Ru7Al (Fm-3m), applied [110]–[001] shear of +2.25% by PBEsol → tangential stress 4.205 GPa
Ga2NSb (P3m1), applied [1-100]–[0001] shear of +3% by PBEsol → tangential stress 0.290 GPa